With r2SCAN+rVV10 with HSE06 band edges, we obtain for cubic LuMg(100) on top of cubic Sc4C3(100), fit 2 (remark: this method failed a lab check: a barrier's change between two metals on one substrate) an n-type Schottky barrier of 0.359 eV and a p-type Schottky barrier of 0.610 eV.
Calculations on rhombohedral Pt3Te4(0001) on top of cubic rubidium hexachloroplumbate (111) with r2SCAN+rVV10 with HSE06 band edges (remark: this method failed a lab check: a barrier's change between two metals on one substrate) yield an n-type Schottky barrier of 0.155 eV and a p-type Schottky barrier of 2.12 eV.
Calculations on Ca-ended calcium titanate (010) (orthorhombic perovskite type) with a chromium(110) overlayer with r2SCAN+rVV10 with HSE06 band edges yield an n-type Schottky barrier of 0.0936 eV.
With r2SCAN+rVV10 with HSE06 band edges, we obtain for bcc tantalum(110) on top of cubic barium sulfide (100), fit 2 (remark: this method failed a lab check: a barrier's change between two metals on one substrate) an n-type Schottky barrier of 0.0475 eV and a p-type Schottky barrier of 3.02 eV.